Calculated properties

Compound & Space group & System & Method & Remark & Result & lab value \\
\hline
PdPtSTe & R3m & sheet, 4 layers & r2SCAN & - & mean density of states in a window of roughly ±0.2 eV centred on E$_F$ 0.525 states/eV per atom & - \\
(110)-oriented CsCl-type AlFe surface & - & 4.0 Å thick & PBEsol & - & work function φ 4.46 eV & - \\
SnGeSiN4 & P21/m & (010) surface, 7.9 Å film & HSE03 & - & computed direct band gap 0.922 eV & - \\
(110)-oriented 3C-SiC surface & - & 7.7 Å thick hydrogen-passivated film & HSE06 & - & computed direct band gap 3.156 eV & bulk SiC (3C, F-43m): smallest direct gap = 6.0 eV (298 K) \\
monoclinic AlAg & Pm, monoclinic & - & PBEsol & - & mean density of states in a window of roughly ±0.4 eV centred on E$_F$ 0.306 states/eV per atom & - \\
ordered InTe$_{0.5}$S$_{0.5}$ & - & sheet & r2SCAN+D3(BJ) & doubtful: it includes the strain energy of another functional's geometry & alloy formation energy referenced to the corresponding InTe and InS sheets 18.72 meV/atom & - \\
CdHgSe2 & P3m1 & (11-20) surface, 8.7 Å film & PBE & - & electron affinity (EA) 4.28 eV & - \\
(100)-oriented tetragonal Al$_3$As$_2$Sb surface & I$\bar{4}$m2, tetragonal & 6.3 Å thick & HSE06 & - & electron affinity (EA) 4.86 eV & - \\
AuPd & - & (110) film, slab thickness ca. 10 Å, Miller indices {100} in the underlying cubic lattice, Ag substitution at the outermost Au positions & PBEsol & - & work function φ 4.95 eV & - \\
AlGaN2 & Cm & neutral H interstitial, under -1% of biaxial strain in the (11-20) plane, 32-atom cell, from the pure elements & AM05 & doubtful: it includes the strain energy of another functional's geometry & E$_{form}$ 3.25 eV & - \\
orthorhombic ordered TiSi$_{0.5}$Ge$_{0.5}$ & Pmmm, orthorhombic & neutral Ti vacancy defect (site 1 of 2), 32-atom cell, chemical potentials of the pure elements & PET-OMat-S (machine-learned potential) & - & E$_{form}$ 1.88 eV & - \\
(10$\bar{1}$0)-oriented delta′-NbN surface & P6$_3$/mmc, hexagonal & 10.1 Å thick & r2SCAN+rVV10 & doubtful: it includes the strain energy of another functional's geometry & surface energy 2.49 J/m2 & - \\